DFT results

Ca2CrTc2O12 (P21) by r2SCAN => net moment 0.00 μB/atom
Si2TeSe3 (P4_2nm, No. 102) by G0W0 with spin-orbit coupling => computed band gap 1.52 eV
CaSb2O4 (P42/mbc), (100) surface by r2SCAN => surface energy 0.47 J/m2
CuBa3KTe4 (R3m, No. 160) by r2SCANh => volume 39.4 Å³/atom
CsKIn2F6 (Pmn21) by r2SCAN+rVV10 => density 4.44 g/cm³, energy above competing phases 54 meV/atom, cohesive energy 4.00 eV/atom
Bi3Sn3W23 (P4mm, No. 99) by r2SCAN+rVV10 => mean surface energy of the equilibrium shape 0.72 J/m², share of the equilibrium shape on its main form of face 83 %, flatness of the equilibrium shape 8.9, elongation of the equilibrium shape 1, sphericity of the equilibrium shape 0.47
V3Ca5O13 (P-3, No. 147) by r2SCAN+U => bulk modulus 62 GPa
Nd2Ge3O9 (P-1, No. 2), carriers: electrons by HSE06 with spin-orbit coupling where it matters, at 300 K (remark: without spin-orbit coupling) => density-of-states mass of the electrons in HSE06 0.42 mₑ
CoOsAl2 (Fm-3m) by r2SCAN => net moment 0.00 μB/atom
Hf3InGaB3 (P321) by r2SCAN => density 10.58 g/cm³, energy above competing phases 70 meV/atom, cohesive energy 6.10 eV/atom, states at Fermi level 0.25 per eV per atom
PbThO4 (P21) by HSE06+D3 => net moment 0.00 μB/atom
Bi3SCl7(11-20) surface (P3m1, No. 156) by r2SCAN+D4 => surface energy 0.33 J/m2